Calculated properties

| formula | system | method | remark | reaction energy per molecule (from the uncoated surface and the gas, negative if favourable) [eV] |
|---|---|---|---|---|
| bare Al(111) | ordered monolayer of the amine C12H27N (R-NH2 → RNH2*, R = dodecyl), 4.15 molecules per nm², 2 per cell | optB88-vdW on rev-vdW-DF2 geometries | not checked against measurements; a thicker slab binds a little more weakly | -1.98 |